Crystal	Space group	System	Functional	Remark	Result
non-crystalline In-Zn oxide of metal composition In:Zn = 1:2	-	Zn atom (bonded to 5 O; to 4 O without the defect; 2.14 Å from the defect) at an O vacancy (charge +2; the missing O was bonded to 2 In and 2 Zn; nearest metals Zn at 2.1 Å, Zn at 2.3 Å, In at 2.4 Å, In at 2.4 Å and Zn at 2.8 Å)	LAK on r²SCAN geometries	such values missed their lab check; a learned potential made the glass; includes a lasting rearrangement of the glass	electric quadrupole interaction constant C_Q(⁶⁷Zn) 21.2 MHz
amorphous Si3N4 with surface NH2 (4.3 nm⁻²) and NH (4.3 nm⁻²)	-	band of the antisymmetric C-H stretch of CH3 bonded to Si (6 modes per cell) at the reacting site after the step N-H* + SiMe3(NMe2) → N-SiMe3* + HNMe2, cell area 1.2 nm²	r²SCAN+rVV10	such values missed their lab check in r2SCAN+rVV10; one small patch, and a learned potential made the glass; the product may have lower forms	intensity-weighted centroid of the harmonic frequencies 3086 cm-1; anharmonic vibrational frequency in the Morse approximation 2958 cm-1; harmonic freq. (deuterated, H → D) 2282 cm-1
4H-SiC	P63mc	B on Si's site next to Mg on Si's site, 4H polytype, charge -2, spin 1/2, on the quasi-cubic site of Si and the quasi-cubic site of Si, about C1 symmetry, nucleus: Si with 4 C at 1.87 to 1.90 Å, 1.87 Å from the atom with the most spin	PBEsol on HSE06 geometries	-	Voronoi atomic spin population ρ 0.011 electrons
α-Al2O3	R-3c	Re on Al's site, net spin 2 μB at charge +2 and 3 μB at charge +1	r2SCAN	-	generalized coordinate change ΔQ, charge states +2/+1 0.98 amu^½ Å; largest atom displacement on changing charge state, +2/+1 0.09 Å
fluorinated bixbyite Y2O3(111) surface (3.1 bridging F/nm²)	-	surface O atom (bonded to 3 Y, and to Mo of the adsorbate; 0.2 Å below the adsorbate-free surface's top heavy atom) beside reacted MoO2Cl2 (split into ClMoO2 (on O and Y) and Cl (on Y)), areal coverage of 0.52 per square nanometer	HSE06 ΔSCF on r²SCAN+rVV10 geometries	its lab check passed, but had no case like this; other products may be lower	O 1s BE (vs. E_vac of the adsorbate-free surface, one-point calibration to experiment) 536.57 eV; O 1s chemical shift referenced to the substrate's own O 1s line 2.65 eV
amorphous GeO2 network	-	one triplet O2 molecule, at one cell's bottleneck, in a ring of 8 Ge and 8 O atoms, centred 2.1 Å from the nearest atom of the undisturbed glass, closest contact O to O 2.54 Å	transition-state theory on r²SCAN+rVV10	not checked against measurements; a learned potential made the glass; the search can miss sites where the gas takes an electron or reacts; uncertain by an order of magnitude or more; a real film may be far more permeable	log10 P at 25 °C for that cell (dilute-gas permeability P in mol/(m·s·Pa)) -22.9; log10 P at 200 °C for that cell (dilute-gas permeability P in mol/(m·s·Pa)) -20.1; log10 P at 400 °C for that cell (dilute-gas permeability P in mol/(m·s·Pa)) -18.6
MoSi2	I4/mmm	Mn migration by the vacancy mechanism, on Mo's site, paired with a vacancy of Mo	RPBE on r²SCAN geometries	the same calculation in r2SCAN missed its lab check; may not be converged with the cell's size; an upper bound; a lower path may be missing	activation energy of diffusion at a fixed vacancy concentration 5.69 eV
RuSi (ruthenium monosilicide)	#221	Co in solid solution, chemical potentials bounded by the elemental phases or spontaneous vacancy formation, competing compounds not considered	optB86b-vdW on r²SCAN geometries	the same calculation in r2SCAN missed its lab check; a structure wasn't relaxed in its final electronic state; may not be converged with the cell's size; this route is in doubt	equilibrium activation energy for diffusion by the Si vacancy mechanism, relative to its most stable site (Ru-rich limit) 3.27 eV; activation energy for Si-vacancy-mediated diffusion at equilibrium under Si-rich conditions, referenced to the most stable site 5.07 eV
exchange reaction HfH2Cl2(g) + SiH4(g) → HfH3Cl(g) + SiH3Cl(g)	-	-	ωB97X-D3(BJ)	-	Hf-H distance (new bond, first product) 1.85 Å; Mayer's bond order for the new hafnium-hydrogen bond in the first-listed product 0.97; Hirshfeld charge of Hf in the first product 0.72 e; distance between the newly bonded Si and Cl atoms in the second product 2.05 Å; Mayer bond index for the Si-Cl bond formed in the second product 1.13; q(Si) (Hirshfeld, second product) 0.34 e
non-crystalline In-Ga oxide of metal composition In:Ga = 1:1	-	O atom (neighbours Ga at 1.82 Å (which has 4 O), Ga at 1.87 Å (5 O), In at 2.19 Å (5 O); 2.65 Å from the defect) at interstitial H (charge -1; as H on metal; nearest metals In at 1.8 Å, Ga at 2.9 Å, Ga at 3.0 Å, Ga at 3.2 Å and Ga at 3.3 Å)	HSE06 on r²SCAN geometries	such values missed their lab check; a learned potential made the glass; usually not the lowest form at this charge; the sign means little, as η is near 1	C_Q(¹⁷O) 5.83 MHz; quadrupolar asymmetry 0.98
polar orthorhombic (Pca21) ZrO2 with Sr on 6.25% of the cation sites and Ta on 12.5% of the cation sites	-	fully relaxed, one Zr26Ta4Sr2O64 SQS, uniform shift-across (SA) switching path through Pbcm, O passing through the cation planes	HSE06 on r²SCAN+rVV10 geometries	-	calculated electronic band gap (at the transition state) 4.72 eV
MgO	Fm-3m	Hg on Mg's site, net spin 0 μB at charge 0 and 1 μB at charge -1	r2SCAN	such values missed their lab check	emission bandwidth at 0 K for hole capture by a center of charge -1 0.72 eV
Pt(111)/Pca2_1-Hf0.5Zr0.5O2(111)/Pt(111) junction in short circuit	-	6 cation planes thick, ordered alloy, fcc Pt strained to fit the film, abrupt single-domain model, polarization counted from cubic fluorite, with 1 O removed for each outermost cation at its top interface	PBEsol with a finer k-mesh on r²SCAN+rVV10 geometries	not checked against measurements; an electrode reconstructed	Eup − E_down per unit area 0.70 J m-2
amorphous SiO2 with 4.1 OH per nm²	-	O atom (in a molecule with no bond to the surface; bonded to C and Si; one of 2 alike) of intact adsorbed (3-aminopropyl)triethoxysilane, coverage 0.69 per nm²	PBEsol ΔSCF on r²SCAN+rVV10 geometries	not checked against measurements; one small patch, and a learned potential made the glass; the surface is metastable, as it has a lower form	core-level O 1s binding-energy shift (relative to O bonded to C and Si in gaseous APTES) 0.36 eV
amorphous form of Ga2O3	-	O atom (bonded to 3 Ga; 3.16 Å from the defect) at interstitial H (charge -1; as H on metal; nearest metals Ga at 1.7 Å, Ga at 1.9 Å, Ga at 2.8 Å, Ga at 3.2 Å and Ga at 3.3 Å)	r2SCAN	not checked against measurements; a learned potential made the glass; usually not the lowest form at this charge; without the cell's charged background, about 0.2 eV higher per unit of positive charge; with the core hole its sign may differ	initial-state O 1s core-level binding energy shift relative to the O average in the defect-free film 0.02 eV; ΔEB(O 1s, initial state) with respect to the same site in the defect-free cell -0.04 eV
amorphous In-Zn oxide (In:Zn = 2:1)	-	O atom (bonded to 3 In and 1 Zn at 2.07 to 2.21 Å), defect-free, quenched sample 6	r²SCAN with semicore states	such values missed their lab check; a learned potential made the glass	C_Q(¹⁷O) -2.65 MHz
HfB2 (hafnium diboride)	#191	(10-10) surface plane, AlB2 prototype, asymmetric 16.3 Å slab optimized with 1×1 periodicity, cut across a 0.91 Å interplanar gap to end in Hf on one side and B on the other, B site 0.82 Å beneath the top atom on the Hf side	r2SCAN	r2SCAN probably overstates the clean faces' magnetism	outward relaxation relative to the bulk-terminated position 0.02 Å; in-plane displacement from the bulk position 0.00 Å; q_Bader -1.26 e; closest B–B separation 1.811 Å
O vacancy plus added H and F near the interface between amorphous SiO2 and the amorphous InGaZnO4 beneath it	-	0.3 Å into the a-SiO2 from interface 1	HSE06	one site in one model	spin-only total magnetic moment of the supercell, charge state +2 0.00 μ_B
monoclinic ZrO2(-111) after fluorination to a coverage of 18.0 F/nm²	-	recoil ejection of O from the surface, velocity given to the O atom at 25° from the outward normal, random unshadowed azimuth, O-Zr bonds to the surface: 3, 1.89 Å beneath the highest atom, 1.33 nm² cell, T = 0 K	HSE06 on r²SCAN geometries	not checked against measurements	frozen-geometry removal energy E_rem of neutral O 9.22 eV
surface step CH3C(O)2CHC(CH3)O* + O* → CH3C(O)2CHC(CH2)O* + OH* on the (100) face of iridium	-	-	optB88-vdW//rev-vdW-DF2	not checked against measurements	reaction energy at infinite separation of the adsorbed species -0.67 eV
V2N (divanadium nitride)	#162	vacancy-assisted osmium migration, occupying the V lattice site, associated with a missing V atom	PBEsol on r²SCAN geometries	not checked against measurements; activation energies built on it missed their lab check	in-plane migration barrier, (001) plane 3.11 eV; upper bound on the 3D migration barrier 4.19 eV; peak energy of the highest impurity–vacancy exchange step, measured from the most strongly bound impurity–vacancy pair 3.11 eV
gas-phase addition RuO4 + SiCl(CH3)3 → RuO3(Si(CH3)3(O))Cl	-	-	PBE0-D3(BJ)//ωB97X-D3(BJ)	not checked against measurements; a species has a lower, rearranged form; a ground state's spin is unsure	heat of reaction ΔH at 298 K 84.4 kJ mol⁻¹
splitting of SiCl3OH* into SiCl3* and OH* on the silicon-terminated (110) face of Mo3Si already carrying 11.8 adsorbed oxygen atoms per square nanometer	-	surface cell area 1.35 nm²	r²SCAN+rVV10//rev-vdW-DF2	the same calculation in rev-vdW-DF2 missed its lab check on clean surfaces' barriers; the layer has a lower arrangement that the search missed; the surface itself rearranges; only an estimate, as no saddle converged	ETS relative to the gas-phase reactant 0.91 eV; ETS(covered) − ETS(clean), both relative to the gas phase 1.12 eV
•N≡Si2Ga dangling bond with the N replaced by S, near the interface of Si3N4 on polar-face GaN	-	1.3 Å from the Ga-face GaN (0001) interface (interface 1) into the amorphous Si3N4	HISS	one site in one model; not checked against measurements	passivation reaction energy (negative if exothermic) exchanging atoms with orthorhombic S8 and N2 molecules (Fermi level at mid-gap of GaN) -0.77 eV
amorphous indium gallium zinc oxide with an atomic ratio of In:Ga:Zn = 1:3:6	-	Ga atom (bonded to 4 O; 3.50 Å from the defect) at an O vacancy (charge +2; the missing O was bonded to 1 Ga and 3 Zn; nearest metals Zn at 2.0 Å, Zn at 2.1 Å, Zn at 2.1 Å, Ga at 2.5 Å and Zn at 3.2 Å)	r2SCAN	not checked against measurements; a learned potential made the glass; without the cell's charged background, about 0.2 eV higher per unit of positive charge; with the core hole its sign may differ	initial-state Ga 1s core-level binding energy shift relative to the Ga average in the defect-free film -0.01 eV; ΔEB(Ga 1s, initial state) with respect to the same site in the defect-free cell 0.03 eV
threefold-coordinated Si atom bonded to two Si and one O, close to the HfO2/Si(001) interface	-	0.4 Å into the Si from interface 1, the upper (001) face of Si against HfO2, total charge 0, reaction: Si-H + H2O → Si-OH + H2	RPBE + transition-state theory with a kT/h prefactor	one path at one site in one model; more than one step, with one saddle converged; the reactants have a lower arrangement; the start differs between HSE06 and r2SCAN; not checked against measurements	log10 of the ZPE-corrected forward rate constant in s⁻¹ at 125 °C 0.3; log10 of the ZPE-corrected forward rate constant in s⁻¹ at 400 °C 5.7
non-crystalline Ga-Zn oxide of metal composition Ga:Zn = 1:1	-	O atom (bonded to 2 Ga and 1 Zn; 3.04 Å from the defect) at an O vacancy holding two H (charge +2; as one H on metal and a hydroxyl; the missing O was bonded to 2 Ga and 1 Zn; nearest metals Ga at 1.7 Å, Ga at 1.9 Å, Zn at 2.3 Å, Zn at 2.7 Å and Ga at 3.4 Å)	r2SCAN	such values missed their lab check; a learned potential made the glass; the sign means little, as η is near 1	C_Q(¹⁷O) -4.34 MHz; quadrupolar asymmetry 0.91
non-crystalline In-Zn oxide of metal composition In:Zn = 1:5	-	In atom (bonded to 5 O and 1 H; to 5 O without the defect; 1.88 Å from the defect) at interstitial H (charge -1; as H on metal; nearest metals Zn at 1.6 Å, In at 1.9 Å, Zn at 2.2 Å, Zn at 3.1 Å and In at 3.2 Å)	HSE06 on r²SCAN geometries	such values missed their lab check, which had only other elements; a learned potential made the glass; usually not the lowest form at this charge; includes a lasting rearrangement of the glass	¹¹⁵In C_Q 159 MHz
Si2CN4 (silicon carbodiimide nitride)	#41	palladium interstitial	HSE06	a lower state may be missing; less sure for a partly filled d or f shell; a charge may not be stable; the host's gap may be too narrow; this method missed its lab check	(0/−) defect level above the top of the valence band 4.25 eV; (0/−) defect level below the bottom of the conduction band 1.53 eV; (−/2−) defect level above the top of the valence band 4.28 eV; (−/2−) defect level below the bottom of the conduction band 1.50 eV
the reaction Al(CH3CH(CH2)CH3)2(acac)* → Al(CH3CH(CH2)CH3)(acac)* + CH3CH(CH2)CH3* on Al-terminated NiAl(100)	-	acac: acetylacetonate	r²SCAN+rVV10//rev-vdW-DF2	this method puts whole depositions too far uphill	reaction energy at infinite separation of the adsorbed species -0.71 eV
the reaction Rh(acac)(cod)* + O* → Rh(cyclo[CCH2CH2CHCHCH2CH2CH])(acac)* + OH* on Rh(100)	-	acac: acetylacetonate, cod: 1,5-cyclooctadiene	rev-vdW-DF2	this method missed its lab check	activation barrier with respect to the separately adsorbed reactants 0.46 eV
lone Mn atom adsorbed on Cu(110) with both in-plane lattice constants expanded by 3%	-	-	r²SCAN+rVV10	not checked against measurements; the adatom is metastable, as it's lower once it enters or rearranges the surface	activation energy for adatom hopping along the easiest direction 0.115 eV; hopping diffusion barrier along the second easiest direction 1.096 eV; E_exch, barrier for swapping with a top-layer atom 0.263 eV